Computed values

At the DFT-r2SCAN level, the (211) surface of SiB4As3 (P-43m) shows a surface energy γ of 1.56 J m-2.

According to r2SCAN+rVV10, the (0 0 1) surface of Hf1 S4 Sn2 (Pnma) has a surface energy γ of 0.34 J m-2.

At the DFT-r2SCAN level, the (02-21) surface of Ga3 Pt2 (P-3m1) shows a surface energy γ of 1.01 J m-2.

At the r2SCAN+U level, the (1 3 -1) surface of Cd2 Ni1 O4 (C2/m) (spin polarization neglected) (remark: may be polar) shows a surface energy γ of 0.98 J m-2.

At the DFT-r2SCAN level, the (112) surface of AgMgGaSe3 (Cm) shows a surface energy γ of 0.40 J m-2.

At the DFT-r2SCAN level, the (3 1 0) surface of Cs8 Sb1 (I4/m) shows a surface energy γ of 0.05 J m-2.

At the DFT-r2SCAN level, the (1 1 6) surface of Os2 Ru1 Zr6 (I4/mcm) shows a surface energy γ of 2.06 J m-2.

At the DFT-r2SCAN level, the (001) surface of KNbO2F (P4/mmm) shows a surface energy γ of 0.64 J m-2.